First-principles data

formula	symmetry	method	remark	formation energy [eV per atom]
MoGaO3	P21/m	SCAN	not the ground state; doubtful: it includes the strain energy of another functional's geometry	-1.8